Computed values

RPBE//rev-vdW-DF2 run on adsorbed SiH2I on iPr-amd-precovered (1.3 nm⁻²) Ni/Si-terminated NiSi(111), 1.54 nm² cell, iPr-amd: N,N'-diisopropylacetamidinate (remark: the same calculation in rev-vdW-DF2 missed its lab check on clean surfaces; the clean surface's cell may differ in width) finished: weakening of adsorption relative to the clean surface (positive if weaker) = 0.59 eV